Calculated properties

unsaturated bond on a Si atom bonded to three C atoms, close to the interface of SiO2 on the polar faces of 4H-SiC, model 3, 0.6 Å into the 4H-SiC from interface 1, the Si face, (0001), of 4H-SiC against SiO2, total charge 0, reaction: Si• + HCl → Si-Cl + H / LC-ωPBE (remark: one path at one site in one model; the released atom ends up bonded, not free; not checked against measurements) / IS energy referenced to the separated reactants, neutral dangling bond and gas-phase HCl: 0.44 eV / transition-state energy, E_TS, with the bare neutral dangling bond and HCl in the gas phase as the energy zero: 1.04 eV / relative energy of the final state (zero: separated neutral dangling bond and HCl gas molecule): -2.34 eV